crystal	symmetry	system	theory	remark	¹⁷⁷Hf isotropic hyperfine parameter a_iso [MHz]	axial part (A∥ − A_iso)/2 of the ¹⁷⁷Hf hyperfine tensor [MHz]
m-HfO2	-	defect pair of a niobium-for-hafnium substitution and an aluminum-for-hafnium substitution, charge +1, spin 1/2, about C1 symmetry, nucleus: Hf with 7 O at 2.03 to 2.32 Å, 2.32 Å from the atom with the most spin	PBEsol on HSE06 geometries	a lower, rearranged state exists; the isotropic part lacks core polarization	-11.6	-0.51
hafnon (HfSiO4)	-	defect pair of a hafnium vacancy and a silicon-on-hafnium antisite, charge -1, spin 1/2, about C1 symmetry, nucleus: Hf with 8 O at 2.08 to 2.30 Å, 4.24 Å from the atom with the most spin	r2SCAN on HSE06 geometries	the isotropic part lacks core polarization	-1.40	0.15
HfZrO4	Pc	Al on Zr's site next to a vacancy of O, polar orthorhombic phase, Hf and Zr in alternate (001) planes, charge 0, spin 1/2, on the O site with 2 Hf and 2 Zr at a mean 2.19 Å, about C1 symmetry, nucleus: Hf with 6 O at 2.03 to 2.25 Å, 3.44 Å from the atom with the most spin	HSE06 hybrid DFT	hardly checked against measurements for such a metal; the isotropic part lacks core polarization	13.2	6.09